First-principles data

We ran HSE06 hybrid DFT on the (1 1 0) surface plane of MoO3 (molybdenum oxide) [Pna2_1] (a half-occupied layer of O termination above a half-occupied layer of O and Mo2O3, from the bulk band edges) and found that its IP is 8.78 eV. Experiment gives MoO3 (Pnma) an ionisation energy of 9.5 eV. When the (110) surface of AgCd2GaS4 [I-42m] (ending in AgGaS2 over S, from the bulk band edges) is calculated with r2SCAN meta-GGA, the IP is 6.13 eV. We ran r2SCAN meta-GGA on the (010) surface of AgCuS [Pnma] (ending in AgCuS over AgCuS, from the bulk band edges) and found that its IP is 4.97 eV. When a β-Sr2SiO4(1 0 -1) slab (2 O termination above O, from the bulk band edges) is calculated with r2SCAN meta-GGA, the IP is 5.67 eV. We ran r2SCAN meta-GGA on a Ba2CuSi2O7(2 0 1) slab [P-42_1m] (O (out of SiO) termination above a half-occupied layer of O, a half-occupied layer of O, SiO, Si (out of SiO) and 2 Ba, from the bulk band edges) and found that its IP is 6.38 eV. When the (110) surface of In4AsP3 [P-43m] (ending in In2AsP over In2P2, from the bulk band edges) is calculated with r²SCAN+rVV10, the IP is 5.33 eV. We ran r2SCAN meta-GGA on the (011) surface of LiSm2OsO6 [P21/c] (ending in half a plane of Li over O, from the bulk band edges) (remark: 4f levels left out) and found that its IP is 3.85 eV. When the (1 0 0) surface plane of CrThS3 (chromium thorium sulfide) [Pnma] (2 S termination above Th and S, from the bulk band edges) is calculated with r2SCAN meta-GGA, the IP is 4.99 eV. We ran HSE06 hybrid DFT on the (110) surface of TiSn7O16 [Immm] (ending in 4 O over TiSn3, from the bulk band edges) and found that its IP is 9.05 eV. We ran HSE06 hybrid DFT on a Ba4Mg(CN2)4F2(0 0 1) slab [P2_1/c] (N termination above C, BaN (out of BaN2) and BaN2, from the bulk band edges) and found that its IP is 5.34 eV. We ran HSE06 hybrid DFT on a CuNbO3F(0 1 0) slab [P-1] (O termination above Cu, from the bulk band edges) and found that its IP is 8.46 eV. When the (001) surface of Ca2B2O5 [P212121] (ending in O over Ca, from the bulk band edges) is calculated with HSE06 hybrid DFT, the IP is 7.12 eV. We ran HSE06 hybrid DFT on the (01-12) surface plane of Co3InSnS2 (cobalt indium tin sulfide) [R-3m] (CoInSn termination above S, from the bulk band edges) and found that its IP is 4.28 eV. We ran r2SCAN meta-GGA on a β-BaCu2S2(1 0 3) slab (Cu termination above S, from the bulk band edges) and found that its IP is 3.89 eV. We ran HSE06 hybrid DFT on a CoTi2O2(PO4)2(1 0 -1) slab [P2_1/c] (O termination above O, O, a half-occupied layer of P, O, O and Ti, from the bulk band edges) and found that its IP is 9.55 eV. We ran r2SCAN meta-GGA on an ordered In0.75Al0.25P(1 1 0) slab [P-43m] (P termination above 2 In, from the bulk band edges) and found that its IP is 5.52 eV. When the (0 0 1) surface plane of Sr3GaP3 (strontium gallium phosphide) [Cmce] (Sr termination above 2 Sr, from the bulk band edges) is calculated with HSE06 hybrid DFT, the IP is 3.58 eV. We ran r²SCAN+U on a MnFe(BO3)2(0 1 1) slab [P-1] (2 O termination above MnFeB2O2, from the bulk band edges) and found that its IP is 7.06 eV. When a K3BAs2(1 1 0) slab [C2/c] (As termination above K, from the bulk band edges) is calculated with r²SCAN+rVV10, the IP is 3.76 eV. We ran HSE06 hybrid DFT on the (1 0 1) surface plane of PdPt2F9 (palladium platinum fluoride) [C2] (PtF2 termination above F, from the bulk band edges) and found that its IP is 8.61 eV. When a Cs2GeSe3(1 1 -1) slab [C2/m] (Cs termination above Se, from the bulk band edges) is calculated with HSE06 hybrid DFT, the IP is 4.80 eV. When the (1 0 0) surface plane of InMoO4 (indium molybdenum oxide) [Cmmm] (O termination above InMoO2, from the bulk band edges) is calculated with HSE06 hybrid DFT, the IP is 7.04 eV. We ran r2SCAN meta-GGA on the (10-1) surface of Ag3PO4 [C2/c] (ending in half a plane of Ag over O, from the bulk band edges) and found that its IP is 5.24 eV. We ran HSE06 hybrid DFT on a Cu2Ga2SeS3(1 1 -1) slab [C2] (CuGaSeS termination above Cu, from the bulk band edges) and found that its IP is 5.83 eV. When the (111) surface of antifluorite Mg2Ge [Fm-3m] (ending in Mg over Ge, from the bulk band edges) is calculated with HSE06 hybrid DFT, the IP is 3.32 eV. We ran HSE06 hybrid DFT on the (0 0 1) surface plane of NaNd2IrO6 (sodium neodymium iridium oxide) [P2_1/c] (1.5 O (out of 2 O) termination above NaIr, from the bulk band edges) (remark: 4f levels left out) and found that its IP is 6.11 eV. We ran HSE06 hybrid DFT on a ZnBeGe2N4(1 0 1) slab [I-4] (a half-occupied layer of Zn termination above N, from the bulk band edges) and found that its IP is 6.53 eV. When the (0 0 1) surface plane of Y4Hf3O12 (yttrium hafnium oxide) [P-1] (2 O termination above Hf, from the bulk band edges) is calculated with r2SCAN meta-GGA, the IP is 7.07 eV. We ran r2SCAN meta-GGA on a SrYBS4(0 1 0) slab [P2_1/m] (S termination above SrYBS2, from the bulk band edges) and found that its IP is 5.85 eV. When the (010) surface of TlCuHfS3 [Cmcm] (ending in Tl over 2 S, from the bulk band edges) is calculated with HSE06 hybrid DFT, the IP is 4.66 eV. When a β-RbMnCl3·2H2O(0 0 1) slab (H termination above Cl, from the bulk band edges) is calculated with r²SCAN+U, the IP is 5.62 eV. When the (100) surface of BeSe [P42/mnm] (ending in Be over Se, from the bulk band edges) is calculated with r2SCAN meta-GGA, the IP is 6.24 eV.